{"compound": "F", "space_group": "R-3m", "system": "at a pressure of 2 GPa", "method": "HSE06+D3", "remark": "doubtful: two programs disagree under rVV10", "calculated direct band gap [eV]": 5.753, "harmonic mean of the directional hole effective masses [m_0]": 3.847}